With rev-vdW-DF2, we obtain for the band of the symmetric Si-Cl stretch of Cl bonded to Si (mixed with the skeletal bend at Si bonded to C, two Cl and O; one mode per cell) at the reacting site before the step O-H* + O-Si(nPr)Cl2* → (O)2Si(nPr)Cl* + HCl (earlier: Si(nPr)Cl3 binds at O-H and loses Cl as HCl) on a-SiO2 surface at a coverage of 4.1 OH/nm² (1.5 nm² cell) (remark: such values missed their lab check in r2SCAN+rVV10; one small patch, and a learned potential made the glass; less sure, as it couples to atoms that were held) a harmonic frequency of 489 cm^-1.